Formula, Symmetry, Method, Remark, Result
BCs2KP2, #139, GGA-PBEsol, without LO-TO splitting, highest zone-center phonon 1107 cm-1
Br2ClTi, #1, r2SCAN+D3(BJ), -, volume 26.4 Å³/atom